Relaxed structures from a DFT study of Si on Sn's site in free-standing monolayer SnS (puckered)

They can include metastable forms and reference structures, such as a clean host or a free molecule. Learned potentials proposed many of the starting structures, and made any amorphous part.

A slab (S50SiSn49), relaxed in rev-vdW-DF2:
100
Lattice="20.2639 0 0 0 21.2164 0 0 0 19" pbc="T T F"
Sn 0.018 0.01 7.951
Sn 4.036 0.01 7.953
Sn 4.057 16.987 8.038
Sn 20.26 16.987 8.038
Sn 8.097 0.069 8.071
Sn 12.158 0.054 8.075
Sn 16.219 0.07 8.071
Sn 0.003 4.303 8.078
Sn 4.049 4.303 8.077
Sn 8.099 4.286 8.077
Sn 12.158 4.289 8.09
Sn 16.217 4.285 8.079
Sn 0.004 8.529 8.094
Sn 4.048 8.53 8.094
Sn 8.11 8.531 8.086
Sn 12.158 8.521 8.106
Sn 16.207 8.532 8.087
Sn 4.058 12.762 8.079
Sn 8.113 12.774 8.095
Sn 12.159 12.779 8.099
Sn 16.203 12.775 8.095
Sn 20.258 12.762 8.079
Sn 8.108 17.022 8.08
Sn 16.209 17.024 8.08
Sn 12.158 17.05 8.099
S 6.059 2.487 8.418
S 18.257 2.487 8.42
S 2.027 15.203 8.432
S 2.027 19.423 8.373
S 6.047 19.495 8.427
S 18.271 19.495 8.424
S 2.027 2.485 8.452
S 10.128 2.488 8.453
S 14.188 2.487 8.454
S 2.026 6.733 8.483
S 6.087 6.741 8.451
S 10.128 6.721 8.47
S 14.19 6.722 8.47
S 18.231 6.74 8.452
S 2.026 10.972 8.465
S 6.09 10.974 8.467
S 10.152 10.983 8.477
S 14.166 10.982 8.478
S 18.226 10.975 8.467
S 6.095 15.207 8.451
S 18.221 15.208 8.451
S 10.124 15.251 8.474
S 14.192 15.252 8.475
S 10.121 19.477 8.451
S 14.195 19.478 8.45
S 0.199 0.474 10.501
S 3.855 0.473 10.503
S 8.063 0.385 10.634
S 12.158 0.368 10.642
S 16.253 0.383 10.633
S 4.074 4.604 10.641
S 8.083 4.581 10.649
S 20.242 4.603 10.643
S -0.002 13.1 10.643
S 4.054 13.099 10.644
S 0.002 17.336 10.599
S 4.05 17.335 10.599
S 8.07 17.385 10.65
S 16.247 17.387 10.649
Si 2.025 1.995 10.687
S 12.159 4.6 10.66
S 16.233 4.582 10.65
S 12.158 8.835 10.674
S 4.056 8.852 10.661
S 8.117 8.86 10.653
S 16.201 8.86 10.654
S 20.26 8.853 10.662
S 8.115 13.106 10.662
S 12.159 13.132 10.667
S 16.201 13.107 10.662
S 12.158 17.38 10.664
Sn 5.975 2.198 10.987
Sn 10.101 2.158 11.021
Sn 14.214 2.157 11.021
Sn 18.341 2.197 10.988
Sn 2.026 6.346 11.049
Sn 6.057 6.397 11.021
Sn 10.119 6.384 11.035
Sn 14.197 6.386 11.035
Sn 18.259 6.397 11.023
Sn 2.026 10.646 11.034
Sn 6.08 10.646 11.036
Sn 10.133 10.642 11.043
Sn 14.184 10.641 11.044
Sn 18.236 10.646 11.036
Sn 2.026 14.9 11.007
Sn 6.076 14.897 11.021
Sn 10.132 14.91 11.04
Sn 14.185 14.911 11.04
Sn 18.24 14.898 11.021
Sn 2.027 19.144 10.96
Sn 6.058 19.145 10.988
Sn 18.259 19.148 10.985
Sn 10.123 19.181 11.022
Sn 14.194 19.183 11.021

A slab (S50SiSn49, charge -1, net moment 1 μB), relaxed in rev-vdW-DF2:
100
Lattice="20.2639 0 0 0 21.2164 0 0 0 19" pbc="T T F"
Sn 0.162 20.821 7.554
Sn 4.257 0.162 7.85
Sn 0.079 16.897 8.084
Sn 4.157 16.95 8.074
Sn 8.273 0.148 8.157
Sn 12.281 0.063 8.228
Sn 20.125 4.424 8.232
Sn 4.111 12.732 8.247
Sn 8.154 17.018 8.206
Sn 16.358 0.099 8.3
Sn 4.008 4.348 8.335
Sn 16.29 4.29 8.294
Sn 8.235 4.381 8.259
Sn 12.288 4.38 8.301
Sn 4.045 8.538 8.324
Sn 8.068 8.466 8.326
Sn 0.007 8.594 8.321
Sn 12.239 8.626 8.334
Sn 16.243 8.664 8.312
Sn 12.098 12.72 8.316
Sn 0.069 12.793 8.264
Sn 8.11 12.76 8.297
Sn 16.267 12.838 8.311
Sn 16.234 16.967 8.272
Sn 12.198 17.066 8.275
S 1.815 18.92 8.329
S 6.142 19.627 8.431
S 5.79 2.242 8.475
S 1.869 2.69 8.451
S 10.254 2.6 8.612
S 2.146 15.2 8.552
S 6.156 15.193 8.62
S 10.12 15.268 8.645
S 10.196 19.509 8.57
S 14.253 19.471 8.605
S 14.26 2.522 8.666
S 18.293 2.472 8.687
S 9.891 6.462 8.707
S 6.044 6.721 8.698
S 2.006 6.758 8.692
S 14.256 6.856 8.691
S 18.204 6.867 8.725
S 13.892 10.751 8.746
S 6.107 10.939 8.684
S 2.062 10.984 8.688
S 10.111 10.978 8.72
S 18.306 11.057 8.7
S 17.973 14.899 8.666
S 14.209 15.269 8.668
S 18.404 19.562 8.659
Si 1.302 0.914 9.614
S 3.302 0.221 10.284
S 4.153 17.432 10.642
S 8.208 0.455 10.726
S 20.068 17.026 10.675
S 12.22 0.392 10.801
S 7.784 4.246 10.828
S 20.176 4.68 10.825
S 4.108 13.111 10.815
S 0.108 13.18 10.84
S 12.168 17.388 10.836
S 16.317 17.437 10.835
S 8.057 17.496 10.772
S 16.28 0.332 10.871
S 4.005 4.569 10.901
S 12.265 4.685 10.881
S 16.225 4.68 10.85
S 11.895 8.581 10.917
S 4.057 8.846 10.901
S 8.084 8.848 10.9
S 0.023 8.906 10.897
S 16.253 9.006 10.898
S 15.952 12.873 10.894
S 8.121 13.116 10.875
S 12.118 13.186 10.888
Sn 2.062 19.049 10.938
Sn 6.118 19.271 11.006
Sn 6.096 2.188 11.057
Sn 14.297 2.146 11.232
Sn 10.223 2.217 11.179
Sn 2.125 14.939 11.158
Sn 6.125 14.9 11.2
Sn 14.154 14.895 11.243
Sn 10.135 14.958 11.224
Sn 18.361 14.972 11.224
Sn 18.367 19.128 11.208
Sn 10.186 19.225 11.157
Sn 14.274 19.212 11.184
Sn 18.347 2.331 11.29
Sn 6.009 6.282 11.27
Sn 1.995 6.36 11.259
Sn 10.256 6.469 11.271
Sn 14.266 6.488 11.262
Sn 18.252 6.474 11.291
Sn 6.083 10.64 11.267
Sn 10.084 10.578 11.295
Sn 2.073 10.666 11.271
Sn 18.303 10.734 11.28
Sn 14.272 10.78 11.316
S 0.235 0.827 11.446

A slab (S50SiSn49, charge -2), relaxed in r2SCAN+rVV10:
100
Lattice="19.7938 0 0 0 21.7673 0 0 0 19" pbc="T T F"
Sn 3.598 21.371 7.299
Sn 0.653 21.63 7.351
Sn 3.999 4.636 8.221
Sn 7.863 21.51 8.215
S 1.909 2.988 8.269
Sn 7.949 4.419 8.315
Sn 19.647 4.601 8.257
Sn 4.019 17.272 8.314
Sn 19.773 17.288 8.316
S 1.985 19.482 8.323
S 5.894 2.774 8.415
Sn 11.918 4.342 8.439
Sn 15.884 4.343 8.419
Sn 16 21.599 8.358
Sn 11.923 21.681 8.38
Sn 3.967 8.84 8.532
Sn 19.744 8.863 8.548
Sn 7.964 8.814 8.606
Sn 15.764 8.861 8.617
Sn 3.994 13.095 8.587
Sn 19.766 13.109 8.6
Sn 7.937 17.415 8.556
Sn 15.891 17.489 8.584
S 9.9 2.625 8.689
S 17.916 2.669 8.725
Sn 11.873 8.801 8.662
Sn 7.972 13.117 8.698
Sn 15.787 13.142 8.717
Sn 11.907 17.282 8.658
S 6.125 19.631 8.711
S 17.746 19.688 8.721
S 13.907 2.602 8.778
Sn 11.883 13.148 8.787
S 9.933 19.962 8.844
S 1.957 7.124 8.861
S 5.957 7.079 8.888
S 17.753 7.146 8.942
S 2.006 15.551 8.861
S 13.89 19.974 8.864
S 9.91 7.022 8.97
S 13.834 7.045 8.971
S 1.983 11.378 9.01
S 6.034 15.593 9.009
S 17.735 15.59 9.018
S 5.987 11.353 9.068
S 17.777 11.374 9.088
S 9.918 11.352 9.173
S 13.835 11.355 9.197
S 9.973 15.568 9.198
S 13.842 15.596 9.205
Si 1.611 1.132 9.398
S 3.659 0.398 9.812
S 7.732 0.458 10.661
S 16.018 0.395 10.842
Sn 5.561 2.07 10.836
S 3.925 4.785 10.782
S 19.751 4.874 10.827
S 0.068 17.774 10.82
S 3.971 17.797 10.829
S 11.882 0.449 10.869
S 7.849 4.689 10.873
S 15.852 4.789 10.946
Sn 2.031 19.612 10.901
S 11.864 4.702 10.978
S 0.007 9.181 11.092
S 3.954 9.161 11.074
S 0.016 13.534 11.119
S 3.973 13.521 11.105
S 7.986 17.811 11.113
S 15.848 17.882 11.138
S 11.899 17.954 11.138
Sn 9.776 2.119 11.187
S 7.906 9.115 11.151
S 11.86 9.107 11.217
S 15.825 9.155 11.169
S 7.918 13.499 11.244
Sn 5.97 19.549 11.211
Sn 17.893 19.587 11.227
S 0.671 1.203 11.296
Sn 14.015 2.063 11.279
Sn 18.17 2.369 11.266
Sn 1.978 6.498 11.345
S 11.888 13.429 11.347
S 15.852 13.502 11.265
Sn 5.893 6.438 11.367
Sn 9.852 6.39 11.436
Sn 13.845 6.448 11.449
Sn 17.802 6.551 11.429
Sn 1.992 15.328 11.414
Sn 9.912 19.654 11.397
Sn 13.92 19.71 11.415
Sn 1.987 10.91 11.525
Sn 5.939 15.265 11.535
Sn 17.838 15.284 11.538
Sn 5.943 10.865 11.571
Sn 17.802 10.889 11.592
Sn 9.888 10.837 11.665
Sn 13.826 10.858 11.689
Sn 9.907 15.216 11.698
Sn 13.858 15.213 11.701

A slab (S50SiSn49, charge -2), relaxed in rev-vdW-DF2:
100
Lattice="20.2639 0 0 0 21.2164 0 0 0 19" pbc="T T F"
Sn 0.721 21.021 7.264
Sn 3.715 20.8 7.356
S 1.918 2.933 8.321
Sn 4.096 4.532 8.317
Sn 20.076 4.53 8.33
Sn 4.116 16.865 8.334
Sn 8.074 21.102 8.337
Sn 8.11 4.316 8.421
Sn 20.242 16.909 8.37
S 2.021 18.95 8.432
Sn 12.207 0.008 8.482
S 6.042 2.597 8.453
Sn 12.177 4.299 8.549
Sn 16.244 4.289 8.525
Sn 16.36 21.176 8.453
Sn 4.056 8.638 8.596
Sn 20.2 8.651 8.625
Sn 4.076 12.777 8.617
Sn 20.233 12.804 8.641
Sn 8.109 17.031 8.578
Sn 16.298 17.114 8.618
S 18.29 2.538 8.743
Sn 8.151 8.618 8.663
Sn 12.153 8.601 8.733
Sn 16.126 8.658 8.688
Sn 8.161 12.815 8.718
Sn 12.194 16.946 8.681
S 6.242 19.18 8.738
S 18.214 19.269 8.748
S 10.138 2.495 8.76
S 14.205 2.497 8.835
Sn 16.167 12.844 8.755
Sn 12.168 12.856 8.809
S 6.109 6.831 8.912
S 2 6.861 8.868
S 2.042 15.098 8.853
S 10.16 19.426 8.853
S 14.22 19.427 8.871
S 10.139 6.767 8.995
S 14.153 6.788 9.011
S 18.145 6.895 9.001
S 2.021 11.001 9.005
S 6.172 15.124 8.979
S 18.165 15.124 9.015
S 6.125 10.99 9.051
S 18.193 11.01 9.086
S 10.202 15.145 9.148
S 10.167 10.999 9.162
S 14.15 11 9.203
S 14.182 15.183 9.15
Si 1.596 1.042 9.376
S 3.662 0.364 9.892
S 7.959 0.384 10.853
Sn 5.699 2.063 10.925
S 4.039 4.594 10.906
S 20.195 4.686 10.934
S 0.067 17.313 10.915
S 4.084 17.291 10.883
S 16.32 0.338 10.997
S 12.163 0.368 11.026
S 8.01 4.487 11.013
S 12.132 4.54 11.126
S 16.218 4.591 11.097
Sn 2.121 19.173 11.056
S 8.098 8.834 11.241
S 0 8.874 11.2
S 4.046 8.858 11.171
S 0.019 13.121 11.199
S 4.062 13.107 11.172
S 8.144 17.322 11.175
S 12.172 17.435 11.215
S 16.274 17.402 11.204
S 0.577 0.9 11.261
Sn 10.019 2.122 11.304
Sn 18.588 2.282 11.305
S 12.129 8.805 11.323
S 16.183 8.869 11.273
S 8.11 13.105 11.295
S 16.222 13.117 11.335
Sn 6.123 19.103 11.266
Sn 18.33 19.174 11.287
Sn 14.305 2.101 11.381
Sn 2.015 6.346 11.394
Sn 6.028 6.318 11.443
S 12.178 13.083 11.4
Sn 2.041 14.967 11.436
Sn 10.158 19.206 11.435
Sn 10.07 6.286 11.51
Sn 14.177 6.337 11.538
Sn 18.219 6.412 11.532
Sn 6.084 14.912 11.543
Sn 14.269 19.265 11.452
Sn 6.08 10.632 11.598
Sn 2.028 10.666 11.563
Sn 18.214 10.65 11.632
Sn 18.261 14.936 11.569
Sn 10.123 10.614 11.697
Sn 14.135 10.632 11.736
Sn 10.137 14.911 11.688
Sn 14.194 14.913 11.688
